Compound & Symmetry & Theory & Result \\
\hline
Fe3O2F4 & Pm, No. 6 & r2SCAN+U & number of electrons in occupied 3d states per Fe atom 5.8; iron 3d band centre (filled states only, valence band top at zero) -5.78 eV; number of electrons in occupied 2p states per O atom 5.2; oxygen 2p band centre (filled states only, valence band top at zero) -3.79 eV; number of electrons in occupied 2p states per F atom 5.7; fluorine 2p band centre (filled states only, valence band top at zero) -5.81 eV \\
VMoSi & P-62m, No. 189 & r2SCAN meta-GGA & atomic volume 13.7 Å^3/atom \\
Tl2AgRhF6 & Fm-3m, No. 225 & r2SCAN meta-GGA & shortest Rh–F bond length 1.99 Å; shortest Ag–F bond length 2.35 Å; shortest Tl–F bond length 3.07 Å \\
Cr2Ni9Ga & P4/mmm & r2SCAN meta-GGA & density of electronic states at ε_F 1.01 per eV per atom \\